{"compound": "LaCoPdSb2", "space_group": "Cmme", "system": "Ni substituting for Co, 1 in 6", "method": "r²SCAN", "DOS within ~0.4 eV of E_F [states/eV per atom]": 0.465}
{"compound": "hcp Ru", "space_group": "P63/mmc", "system": "Lu substituting for Ru, 1 in 36", "method": "GGA-PBEsol", "DOS within ~0.4 eV of E_F [states/eV per atom]": 0.844}
{"compound": "TaW2Mo2Si10", "space_group": "I4/mmm", "system": "Sb substituting for Si (next to 1 Mo, 5 Si and 4 W), 2.5% Sb", "method": "vdW-DF3-opt1", "DOS within ~0.4 eV of E_F [states/eV per atom]": 0.176}
{"compound": "Ca2Ag4Al5", "space_group": "Fmmm", "method": "r2SCAN+D3(BJ)-ATM", "DOS within ~0.4 eV of E_F [states/eV per atom]": 0.291}
{"compound": "rock-salt NbC", "space_group": "Fm-3m", "system": "N substituting for C, 1 in 27", "method": "HSE", "DOS within ~0.4 eV of E_F [states/eV per atom]": 0.289}
{"compound": "V6CrGe", "space_group": "Pm-3", "system": "neutral V vacancy, 32-atom cell", "method": "HSE", "DOS within ~0.4 eV of E_F [states/eV per atom]": 0.667}
{"compound": "orthorhombic Mo1 Nb2 Ta1 W4", "space_group": "No. 47", "system": "neutral V_Ta, periodic cell with 32 atoms", "method": "GGA-PBEsol", "DOS within ~0.4 eV of E_F [states/eV per atom]": 0.625}
{"compound": "trigonal Hf1 S1 Te7 Zr3", "space_group": "No. 156", "system": "Lu_Hf, 1 of 4 replaced", "method": "HSE06+D3(BJ)", "DOS within ~0.4 eV of E_F [states/eV per atom]": 0.157}
{"compound": "tetragonal B2 C1 Pt2 Y1", "space_group": "No. 139", "method": "r²SCAN", "DOS within ~0.4 eV of E_F [states/eV per atom]": 0.294}
{"compound": "D019 WIr₃", "method": "DFT-LDA", "DOS within ~0.4 eV of E_F [states/eV per atom]": 0.559}
{"compound": "ZnInGa3", "space_group": "P1", "method": "HSE", "DOS within ~0.4 eV of E_F [states/eV per atom]": 0.312}
{"compound": "Fe2P-type Pd₂Si", "system": "Re_Si (site 2 of 2), doped with 11.1% rhenium", "method": "GGA-PBEsol", "DOS within ~0.4 eV of E_F [states/eV per atom]": 0.328}
{"compound": "monoclinic O8 Ti3 W1", "space_group": "No. 12", "system": "neutral V_O (site 1 of 3), periodic cell with 36 atoms", "method": "GGA-PBEsol", "DOS within ~0.4 eV of E_F [states/eV per atom]": 0.424, "net μ_spin per cell [μB]": 0.000, "largest local spin magnetic moment μ_spin [μB]": 0.000}
{"compound": "tetragonal Al3 Co2 Cu1", "space_group": "No. 123", "system": "Mn_Cu, 1 of 4 replaced", "method": "SCAN+rVV10", "DOS within ~0.4 eV of E_F [states/eV per atom]": 0.408}
{"compound": "Pt3Al", "space_group": "P4/mbm", "system": "Bi substituting for Al, 1 in 8", "method": "r2SCAN+SOC", "DOS within ~0.4 eV of E_F [states/eV per atom]": 0.490}
{"compound": "tetragonal Al2 Cu9 Ge1", "space_group": "No. 123", "method": "r2SCAN+rVV10", "DOS within ~0.4 eV of E_F [states/eV per atom]": 0.280}
{"compound": "cubic Ni1 Sb1 Ti1", "space_group": "No. 216", "method": "HSE", "DOS within ~0.4 eV of E_F [states/eV per atom]": 0.651}
{"compound": "trigonal Ir1 Mo1 O6 Ru1", "space_group": "No. 156", "method": "r²SCAN", "DOS within ~0.4 eV of E_F [states/eV per atom]": 0.264, "spin polarization around the Fermi energy [%]": 1.52, "largest local spin magnetic moment μ_spin [μB]": 1.372}
{"compound": "hexagonal Al3 B10 Mg2", "space_group": "No. 191", "system": "Ga_Al (site 1 of 2), doped with 16.7% gallium", "method": "WC", "DOS within ~0.4 eV of E_F [states/eV per atom]": 0.122}
{"compound": "cubic Cu1 Pt7", "space_group": "No. 225", "system": "In_Cu, 1 of 4 replaced", "method": "BEEF-vdW", "DOS within ~0.4 eV of E_F [states/eV per atom]": 1.186}
{"compound": "tetragonal Mn1 P1 Sr1", "space_group": "No. 129", "system": "Re_Mn, 1 of 8 replaced", "method": "r2SCAN+rVV10", "remark": "doubtful", "DOS within ~0.4 eV of E_F [states/eV per atom]": 0.461, "spin polarization around the Fermi energy [%]": -35.72, "net μ_spin per cell [μB]": 16.7, "largest local spin magnetic moment μ_spin [μB]": 3.575}
{"compound": "Nb2In", "space_group": "I4/mmm", "system": "Ta substituting for Nb, 1 in 18", "method": "HSE12s", "DOS within ~0.4 eV of E_F [states/eV per atom]": 0.606}
{"compound": "orthorhombic Fe1 Si1 Ti1", "space_group": "No. 62", "system": "neutral V_Si, periodic cell with 24 atoms", "method": "r²SCAN", "DOS within ~0.4 eV of E_F [states/eV per atom]": 0.654}
{"compound": "In3Te4", "space_group": "R-3m", "system": "Re substituting for In (site 2 of 2), 1 in 12", "method": "BEEF-vdW", "DOS within ~0.4 eV of E_F [states/eV per atom]": 0.406}
{"compound": "hexagonal Se4 Ti3", "space_group": "No. 176", "system": "Nb_Ti, 1 of 12 replaced", "method": "r²SCAN", "remark": "doubtful: the average over energy may be far from the value at the Fermi level itself, and can even change the other way", "DOS within ~0.4 eV of E_F [states/eV per atom]": 0.585}
{"compound": "CuAl2-type Ta₂Ni", "method": "mBEEF", "DOS within ~0.4 eV of E_F [states/eV per atom]": 0.870}
{"compound": "hexagonal Co1 Ir2 Sc3 Sn3", "space_group": "No. 189", "method": "DFT-LDA", "DOS within ~0.4 eV of E_F [states/eV per atom]": 0.614, "spin polarization around the Fermi energy [%]": -3.99, "largest local spin magnetic moment μ_spin [μB]": 0.175}
{"compound": "cubic Au1 Ge1 Zn1", "space_group": "No. 216", "system": "Hg_Au, 1 of 8 replaced", "method": "GGA-PBEsol", "DOS within ~0.4 eV of E_F [states/eV per atom]": 0.282}
{"compound": "tetragonal Al1 Ni2 Ti2", "space_group": "No. 127", "system": "Ag_Ni, 1 of 12 replaced", "method": "HSE", "DOS within ~0.4 eV of E_F [states/eV per atom]": 0.445}
{"compound": "rhombohedral Ir1 Ni2 Sc4", "space_group": "No. 166", "method": "rMS-RPBEl", "DOS within ~0.4 eV of E_F [states/eV per atom]": 0.568}
{"compound": "LaIr2Ge2", "space_group": "P4/nmm", "method": "r2SCAN+SOC", "DOS within ~0.4 eV of E_F [states/eV per atom]": 0.477}
{"compound": "ScHf5N5", "space_group": "P-1", "system": "S substituting for N (site 1 of 3), 1 in 15", "method": "BEEF-vdW", "DOS within ~0.4 eV of E_F [states/eV per atom]": 0.346}